NiTaNb2W4 [C2/m], -1% biaxial strain parallel to (001); r²SCAN; density of states within about 0.2 eV of the Fermi energy 0.765 states/eV per atom; elastic strain energy 4.102 meV atom⁻¹; mean biaxial stress (tension positive) -4.006 GPa